Within DD-PBE0 on HSE06 geometries, the complex formed by Cl substituting for C and Mg substituting for Si (ClC–MgSi) in 4H-SiC (P6_3mc, No. 186) (4H polytype, charge 0, spin 1/2, on the hexagonal site of C and the quasi-cubic site of Si, about C1 symmetry, nucleus: Mg with 3 C at 2.02 to 2.03 Å and 1 Cl at 2.32 Å, part of the defect, 3.87 Å from the atom with the most spin) is found to have a quadrupole coupling eQVzz/h of ²⁵Mg of 28.0 MHz and a net spin on the atom (in its Voronoi cell) of 0.002 electrons.